We ran PET-MAD-S 1.6 (machine-learned potential) on cubic Zn4Se3O (P-43m) and found that its energy of mixing from ZnSe and ZnO in the F-43m structure is 124.2 meV/atom.